Calculated properties

crystal, system, method, remark, result
gaseous RuBr2(CO), name: dibromo(carbonyl)ruthenium, ωB97X-D3(BJ), -, Ru–Br distance (center to ligand) 2.380 Å; Ru–C distance 1.814 Å; ∠Br–Ru–Br 166 deg; angle subtended at Ru by Br and C 97 deg
gaseous RuBr2(CO)⁺, "quartet, cation of: dibromo(carbonyl)ruthenium", ωB97X-D3(BJ), a ground state's spin is unsure, Ru–Br distance (center to ligand) 2.297 Å; Ru–C distance 1.919 Å; ∠Br–Ru–Br 171 deg; angle subtended at Ru by Br and C 94 deg
gaseous RuBr2(CO)3⁺, "doublet, cation of: dibromotricarbonylruthenium", ωB97X-D3(BJ), -, Ru–Br distance (center to ligand) 2.459 Å; shortest center-to-ligand Ru-C distance 1.851 Å; maximum centre-to-ligand Ru–C distance 1.944 Å; ∠Br–Ru–Br 69 deg; θ_min(Br–Ru–C) 97 deg; θ_max(Br–Ru–C) 166 deg